First-principles data

With HSE06 on r²SCAN geometries, we obtain for wurtzite CdSe, space group P6₃mc (No. 186), doped with Ga at 2.78% of the Cd sites (4.9×10^20 cm^-3) (periodic array of neutral dopants, at the undoped r2SCAN+rVV10 lattice, no spin-orbit coupling) (remark: this method missed its lab check) a calculated band gap change of the undoped host at the same electron concentration in a jellium background of -0.058 eV, an upward shift of the absorption onset energy (pristine host, same electron density, uniform neutralising background) of 1.222 eV, a m*_e,opt of the undoped host at matched carrier density with jellium compensation of 0.312 mₑ and an unscreened free-carrier plasma energy of the undoped crystal with as many electrons and a uniform neutralising background of 1.47 eV.